DFT results

Task: estimate the LDA result for GeSi3 [I-42d] (+3% uniaxial strain along [100]).
Answer: energy relative to the unstrained cell 6.797 meV/atom and uniaxial stress, positive in tension 3.674 GPa

Task: estimate the vdW-DF2 result for InGaB2N4 [I-42m] (+1.6% biaxial strain in the (110) plane, other dimensions held).
Answer: energy relative to the unstrained cell 7.413 meV/atom and mean in-plane stress, positive in tension 7.483 GPa

Q: What does LDA give for trigonal CaMg$_5$As$_4$ [P$\bar{3}$m1] (-4.5% biaxial strain in the (10-10) plane, other dimensions held)?
A: The energy relative to the unstrained cell is 40.49 meV/atom and the mean in-plane stress, positive in tension is -7.467 GPa.

Task: estimate the MACE-MPA-0+D3(BJ) (machine-learned potential) result for stannite-type Cu$_2$HgGeS$_4$ (+1.12% shear strain between [001] and [110]).
Answer: energy relative to the unstrained cell 0.220 meV/atom and shear stress 0.319 GPa

Q: What does SCAN+rVV10 give for Al2NP [R3m] (-1.2% biaxial strain in the (0001) plane)?
A: The energy relative to the unstrained cell is 3.707 meV/atom and the mean in-plane stress, positive in tension is -3.289 GPa.

Task: estimate the optPBE-vdW result for TaAsO5 [P4/nmm] (-3.6% uniaxial strain along [110], other dimensions held).
Answer: energy relative to the unstrained cell 12.65 meV/atom and uniaxial stress, positive in tension -8.162 GPa

Task: estimate the LDA result for tetragonal AgHg$_2$GaTe$_4$ [I$\bar{4}$2m] (+2.4% biaxial strain in the (001) plane).
Answer: energy relative to the unstrained cell 4.885 meV/atom and mean in-plane stress, positive in tension 1.032 GPa

Q: What does rev-vdW-DF2 give for 1T-HfSe$_2$ (-1.5% uniaxial strain along [11-20], other dimensions held)?
A: The energy relative to the unstrained cell is 2.220 meV/atom and the uniaxial stress, positive in tension is -1.865 GPa.

Task: estimate the LDA result for dolomite CaMgC$_2$O$_6$ (+1% uniaxial strain along [0001]).
Answer: energy relative to the unstrained cell 0.272 meV/atom and uniaxial stress, positive in tension 0.845 GPa

Task: estimate the r²SCAN+rVV10 result for TaNbO2Br4I2 [Cm] (+1.6% uniaxial strain along [001], other dimensions held).
Answer: energy relative to the unstrained cell 0.542 meV/atom and uniaxial stress, positive in tension 0.378 GPa

Task: estimate the MEAM (force field) result for CoPt8 [I4/mmm] (+0.75% biaxial strain in the (001) plane).
Answer: energy relative to the unstrained cell 1.179 meV/atom and mean in-plane stress, positive in tension 1.676 GPa

Task: estimate the r2SCAN result for tetragonal CaWO$_4$ [I4$_1$/a] (+2% uniaxial strain along [001]).
Answer: energy relative to the unstrained cell 1.747 meV/atom and uniaxial stress, positive in tension 2.121 GPa

Q: What does LDA give for tetragonal CdMg$_4$O$_5$ [I$\bar{4}$m2] (+4.5% shear strain between [001] and [100])?
A: The energy relative to the unstrained cell is 4.601 meV/atom and the shear stress is 2.640 GPa.

Q: What does rVV10 give for Bi2Sb2SSeTe4 [Cm] (+1% uniaxial strain along [001])?
A: The energy relative to the unstrained cell is 0.470 meV/atom and the uniaxial stress, positive in tension is 0.474 GPa.

Q: What does PBEsol give for LaTaO4 [Cmc21] (-1.2% biaxial strain in the (010) plane)?
A: The energy relative to the unstrained cell is 4.765 meV/atom and the mean in-plane stress, positive in tension is -4.802 GPa.

Q: What does GFN1-xTB (tight binding) give for orthorhombic SnSi$_3$ [Cmcm] (-1% biaxial strain in the (001) plane)?
A: The energy relative to the unstrained cell is 2.038 meV/atom and the mean in-plane stress, positive in tension is -1.432 GPa.

Q: What does PBEsol give for cubic double perovskite Sr$_2$AlNbO$_6$ (+1.6% uniaxial strain along [110])?
A: The energy relative to the unstrained cell is 2.583 meV/atom and the uniaxial stress, positive in tension is 4.391 GPa.

Task: estimate the r2SCAN result for tetragonal Ba$_4$Ge$_3$O$_{10}$ [I4/mmm] (+1.5% uniaxial strain along [110]).
Answer: energy relative to the unstrained cell 2.301 meV/atom and uniaxial stress, positive in tension 3.684 GPa

Q: What does r2SCAN give for half-Heusler ZrRuTe (+0.8% uniaxial strain along [111])?
A: The energy relative to the unstrained cell is 0.650 meV/atom and the uniaxial stress, positive in tension is 1.315 GPa.

Task: estimate the PBEsol result for triclinic ZnPbSn$_2$P$_3$Sb [P1] (+0.5% biaxial strain in the (100) plane).
Answer: energy relative to the unstrained cell 0.169 meV/atom and mean in-plane stress, positive in tension 0.191 GPa

Task: estimate the PET-MAD-S 1.6 (machine-learned potential) result for BaMgOPo [P63mc] (+3% biaxial strain in the (0001) plane, other dimensions held).
Answer: energy relative to the unstrained cell 16.03 meV/atom and mean in-plane stress, positive in tension 2.841 GPa

Task: estimate the rigid-ion Morse (force field) result for pyrite-type SnO$_2$ [Pa$\bar{3}$] (+1% uniaxial strain along [111], other dimensions held).
Answer: energy relative to the unstrained cell 1.315 meV/atom and uniaxial stress, positive in tension 3.771 GPa

Task: estimate the LDA result for YRhTe [F-43m] (-0.8% biaxial strain in the (111) plane).
Answer: energy relative to the unstrained cell 1.854 meV/atom and mean in-plane stress, positive in tension -1.557 GPa

Task: estimate the r2SCAN result for 10H-SiC [P3m1] (+1% uniaxial strain along [0001]).
Answer: energy relative to the unstrained cell 1.803 meV/atom and uniaxial stress, positive in tension 5.561 GPa

Task: estimate the r2SCAN result for monoclinic MgSc$_2$HfN$_4$ [P2/m] (+3% uniaxial strain along [100]).
Answer: energy relative to the unstrained cell 11.98 meV/atom and uniaxial stress, positive in tension 11.12 GPa

Task: estimate the vdW-DF-cx result for cubic Al$_4$N$_3$P [P$\bar{4}$3m] (+0.75% biaxial strain in the (001) plane).
Answer: energy relative to the unstrained cell 0.852 meV/atom and mean in-plane stress, positive in tension 1.429 GPa

Q: What does PBEsol give for NaBaSF [P4/nmm] (+3.6% uniaxial strain along [001], other dimensions held)?
A: The energy relative to the unstrained cell is 5.307 meV/atom and the uniaxial stress, positive in tension is 2.138 GPa.

Q: What does r2SCAN give for Si7C [Pmm2] (-1.6% uniaxial strain along [100])?
A: The energy relative to the unstrained cell is 2.381 meV/atom and the uniaxial stress, positive in tension is -2.858 GPa.

Q: What does SevenNet-l3i5 (machine-learned potential) give for cubic MgTiCuZn [F$\bar{4}$3m] (+2% biaxial strain in the (110) plane)?
A: The energy relative to the unstrained cell is 5.780 meV/atom and the mean in-plane stress, positive in tension is 2.865 GPa.

Q: What does LDA give for trigonal In$_3$AlP$_2$As$_2$ [P3m1] (-4.5% uniaxial strain along [1-100])?
A: The energy relative to the unstrained cell is 14.19 meV/atom and the uniaxial stress, positive in tension is -3.947 GPa.

Task: estimate the rev-vdW-DF2 result for hexagonal GaBNAs [P$\bar{6}$m2] (-3% biaxial strain in the (0001) plane).
Answer: energy relative to the unstrained cell 50.49 meV/atom and mean in-plane stress, positive in tension -17.79 GPa

Q: What does PET-OMAD-S+D3(BJ) (machine-learned potential) give for rhombohedral AuIrS$_2$ [R$\bar{3}$m] (+2% uniaxial strain along [0001])?
A: The energy relative to the unstrained cell is 5.273 meV/atom and the uniaxial stress, positive in tension is 4.702 GPa.